DFT results

Q: What does DFT-r2SCAN give for diffusion of the interstitial H along the (112)[1-10] symmetric tilt grain boundary in C11b WSi2 (remark: not checked against measurements)?
A: The segregation energy referenced to the identical defect in bulk WSi2 (negative values favor segregation) is -1.10 eV.